{"compound": "YVS₆", "space_group": "Pm, monoclinic", "system": "nanosheet, 1 ML", "method": "rev-vdW-DF2", "cleavage energy [J m⁻²]": 0.40}